First-principles data

cubic PdCu4Sb [F-43m] was studied in r2SCAN, where its interband imaginary permittivity ε″ at 3 eV equals 11 and its interband imaginary permittivity ε″ at 5 eV equals 7.7.
Within r2SCAN, tetragonal Sc2PdAu [P4/mmm] is found to have a Sc 3d electron count per atom (filled states) of 1.8, a centre of gravity of the occupied Sc 3d states with respect to the Fermi energy of -2.40 eV, a Pd 4d electron count per atom (filled states) of 9.3, a centre of gravity of the occupied Pd 4d states with respect to the Fermi energy of -3.64 eV, an Au 5d electron count per atom (filled states) of 9.6 and a centre of gravity of the occupied Au 5d states with respect to the Fermi energy of -5.24 eV.
monoclinic KGa2PaBr8 [P2/m] was studied in r2SCAN+rVV10, where its theoretical Eg^dir equals 0.74 eV and its theoretical Eg (with SOC) equals 0.60 eV.
Within r2SCAN, Sn-119 Mossbauer data on tetragonal Zr4GaSn [P4/mcc] is found to have a δ(Sn) relative to CaSnO3 or SnO2 of 1.74 mm/s, a Sn quadrupole splitting of -1.51 mm/s, an electric field gradient Vzz at Sn of 18.2 ×10²¹ V/m² and an EFG asymmetry (Sn) of 0.00.
Within r2SCAN, Cd5(AsO4)3Cl [P63/m] is found to have a Cl quadrupolar coupling magnitude of 27.7 MHz and a max. NQR freq. (Cl) of 13.9 MHz.
Within r2SCAN+rVV10, monoclinic Tl2CuHgI6 [C2/m] is found to have a minimum Cu–I interatomic distance of 2.63 Å, a minimum Hg–I interatomic distance of 2.66 Å and a minimum Tl–I interatomic distance of 3.46 Å.
Within r2SCAN, trigonal LaYTeO6 [P-31c] is found to have a theoretical hydrostatic deformation potential of the lowest direct gap (dE/d ln V) of -3.65 eV and a bulk modulus (K) of 115 GPa.
Within r2SCAN, tetragonal Hf4MnPd15 [P4/mmm] is found to have a DOS at EF of 0.16 per eV per atom.
rhombohedral Ba6Lu2Mo3O18 [R-3m] was studied in r2SCAN, where its electric field gradient Vzz at Lu equals 2.74 ×10²¹ V/m², its EFG asymmetry (Lu) equals 0.00, its Lu quadrupolar coupling magnitude equals 231 MHz and its max. NQR freq. (Lu) equals 49.5 MHz.
tetragonal NiRuGe4 [I4/mcm] was studied in r2SCAN, where its unscreened plasma energy of the conduction electrons equals 4.43 eV, its minimum unscreened plasma energy over polarizations equals 3.78 eV, its energy of the lowest-lying plasmon equals 18.74 eV, its solar absorptance of an opaque sample equals 45 %, its visible light transmittance of a 10 nm film equals 29 % and its energy width ΔE of the hyperbolic window equals 0.00 eV.
Within r2SCAN, hexagonal Nb2Fe3Al [P63/mmc] is found to have an energy width ΔE of the hyperbolic window of 0.00 eV and a ⟨ε2^inter⟩ (800–2500 nm) of 55.
Within r2SCAN, trigonal BaCaAu2Sn2 [P-3m1] is found to have a Re εr at 633 nm wavelength of 7.6 and an imaginary part of the dielectric constant at a wavelength of 633 nm of 18.
Within r2SCAN+rVV10, monoclinic LaPI [C2/m] is found to have an a-axis hole effective mass of 0.81 m₀ and a hole effective mass along the b axis of 2.6 m₀.
Within r2SCAN+U, RbNpV2O8 [C2/m] is found to have a minimum V–O interatomic distance of 1.61 Å, a minimum Np–O interatomic distance of 2.03 Å and a minimum Rb–O interatomic distance of 3.00 Å.
tetragonal CaS2 (calcium disulphide) [I4/mcm] was studied in r2SCAN, where its effective hole mass parallel to the ab plane equals 0.35 m₀ and its m*h,∥c equals 1.9 m₀.
NiPtBi4 [P2/m] was studied in r2SCAN+rVV10, where its bare plasma frequency ωpl equals 5.75 eV, its RMS Fermi velocity equals 8.18 ×10⁵ m/s, its product of resistivity and mean free path equals 12.8 ×10⁻¹⁶ Ω m², its minimum plasma frequency equals 4.81 eV, its plasma frequency along the direction where it is highest equals 6.56 eV and its figure of merit ρλ along the optimal transport axis equals 9.85 ×10⁻¹⁶ Ω m².
SrZn4 [Cmcm] was studied in r2SCAN, where its unscreened plasma energy of the conduction electrons equals 5.18 eV, its minimum unscreened plasma energy over polarizations equals 4.77 eV, its energy of the lowest-lying plasmon equals 10.83 eV, its −ε1/ε2 at 633 nm equals 0.88, its solar absorptance of an opaque sample equals 27 % and its visible light transmittance of a 10 nm film equals 26 %.
Within r2SCAN, orthorhombic DyPtAl [Pnma] is found to have an unscreened plasma energy of the conduction electrons of 3.60 eV, a minimum unscreened plasma energy over polarizations of 2.86 eV, an energy of the lowest-lying plasmon of 15.27 eV, a −ε1/ε2 at 633 nm of 0.21, a solar absorptance of an opaque sample of 41 % and a visible light transmittance of a 10 nm film of 31 %.
Within r2SCAN+rVV10, triclinic C10H15N5O6PbS2 [P-1] is found to have a theoretical E_gap of 2.40 eV.
cubic Tl3NpO6 [Fm-3m] was studied in HSE06, where its theoretical E_gap equals 1.53 eV.
monoclinic KCeI4 [C2/m] was studied in r2SCAN+rVV10, where its unsigned on-site spin magnetic moment (Ce, w/ SOC) equals 1.03 Bohr magnetons.
Within r2SCAN+rVV10, rhombohedral La8GeBi3Te4 [R-3m] is found to have a 450 nm reflectance of 34 %, a 550 nm reflectance of 33 %, a 633 nm reflectance of 32 % and a 650 nm reflectance of 31 %.
Within r2SCAN+U, breathing pyrochlore LiGaCr4O8 is found to have an average volume per atom of 10.1 Å³ per atom.
Within r2SCAN+rVV10, C24H12Br2O6 [P-1] is found to have a Br 4p electron count per atom (filled states) of 5.0 and a DOS-weighted average of E − E_VBM over occupied Br 4p states of -3.14 eV.
Within r2SCAN, wülfingite (zinc dihydroxide) is found to have an electric field gradient Vzz at Zn of -1.58 ×10²¹ V/m², an EFG asymmetry (Zn) of 0.35, a Zn quadrupolar coupling magnitude of 4.65 MHz and a max. NQR freq. (Zn) of 1.36 MHz.
Within r2SCAN+U, orthorhombic Na2Li3CoO4 [Pnnm] is found to have an electric field gradient Vzz at Co of -13.6 ×10²¹ V/m², an EFG asymmetry (Co) of 0.36, a Co quadrupolar coupling magnitude of 139 MHz and a max. NQR freq. (Co) of 29.3 MHz.
(NH4)4(HTeOF3)(HTeSO5F3)(SO4) [P1] was studied in HSE06, where its theoretical Eg^dir equals 6.14 eV, its theoretical Eg (with SOC) equals 6.03 eV and its theoretical lowest direct bandgap including spin-orbit interaction equals 6.03 eV.
Mg3Cu2Ga4 [C2/m] was studied in r2SCAN, where its wavelength of the reflectance dip equals 750 nm and its reflectance at the local minimum of the reflection spectrum equals 63 %.
Within r2SCAN, orthorhombic Nb2Pd8As [Immm] is found to have a small-sphere absorption in water over the 400–700 nm range of 9.9 μm²/μm³ and a small-sphere absorption in water over the 700–1350 nm range of 3.9 μm²/μm³.
Within r2SCAN+U, Cu3Fe2(SeO3)6 [P21/c] is found to have a formation energy of -1.03 eV atom⁻¹.
Within r2SCAN, cubic Sr3Pd4In4 [I-43m] is found to have a bulk modulus K of 67 GPa.
orthorhombic Y7Rh2Te2 [Imm2] was studied in r2SCAN, where its average volume per atom equals 27.1 Å³ per atom.